Computed values

Crystal, Symmetry, Case, Theory, Remark, Calculated band gap [eV], lab value
tetragonal ZrAl2SrO6, "P4/mmm, No. 123", -, HSE06@PBE, -, 3.60, -
orthorhombic Ga2InSc2La2N7, "Imm2, No. 44", using the Y2Sc2InGa2N7 cell parameters, HSE06, -, 1.27, -
SnGeS2Se2, -, "2D sheet, uniaxial strain ε_xx = -2%, x ∥ shortest lattice vector", WC, doubtful: the gap is so narrow that the bands may be crossed or inverted, 0.08, -
GaTe, -, sheet, HSE06@PBE, -, 2.03, -
rhombohedral LiAgSb2F12, "R-3m, No. 166", pressurized to 2.5 GPa, HSE06@PBE, -, 3.70, -
monoclinic lanthanum yttriate (LaYO3), "P21/m, No. 11", -, PBE0@PBE, -, 6.56, -
monoclinic SnSiO4, "P2, No. 3", "(100) biaxial strain, ε = +2.4%", LAK, -, 2.88, -
trigonal Sn2Ge2S7Se, "P3m1, No. 156", -, PBE+D3(BJ), -, 0.00, -
trigonal Ga2PbH2, "P-3m1, No. 164", -, PBEsol, -, 0.00, -
monoclinic scandium orthotantalate (ScTaO4), "P21/c, No. 14", -, HSE06, -, 4.13, -
Na2O, Fm-3m, "+2.4% biaxial strain in the (110) plane, other dimensions held", GW (G₀W₀@LDA), -, 3.74, -
hexagonal IrMg3, "P63/mmc, No. 194", -, r2SCAN, -, 0.00, -
orthorhombic yttrium(III) oxide (Y2O3), "Pccn, No. 56", -, PBE0@PBE, -, 5.51, Y2O3 (Ia-3): band gap = 5.6 eV (approximate value)
rhombohedral SnRu4Si3, "R3, No. 146", using the Ru4GeSi3 cell parameters, B3PW91, "doubtful: the step to a band edge, which was taken from another method's bands, may not hold here", 0.93, -
cubic Ba2PSbO6, "Fm-3m, No. 225", -, r2SCAN, -, 2.20, -
ReSTe, F-43m, -, revPBE, doubtful: the gap is so narrow that the bands may be crossed or inverted, 0.04, -
tetragonal manganese(II) niobate (MnNb2O6), "P42/mnm, No. 136", -, HSE06, -, 1.82, -
trigonal In2PSb, "P3m1, No. 156", "(0001) biaxial strain, ε = +0.5%", SCAN, -, 0.00, -
monoclinic Ti2Hf2S7Se, "Cm, No. 8", -, r2SCAN, -, 0.33, -
PbFe2TiO6, R3, -, PBE0, -, 3.22, -
BaCO3, Pnma, -, HSE06@PBE, -, 6.07, -
orthorhombic GeSi3, "Fmm2, No. 42", "biaxially strained by +2% in the (100) plane, cell otherwise fixed", GFN1-xTB (tight binding), doubtful: the gap is so narrow that the bands may be crossed or inverted, 0.05, -
monoclinic MoZrO5, "Pm, No. 6", "biaxially strained by +2% in the (010) plane, cell otherwise fixed", PBE, -, 0.85, -
CaF2-type cobalt disilicide, -, "(110) biaxial strain, ε = -2.25%", PBEsol, -, 0.00, -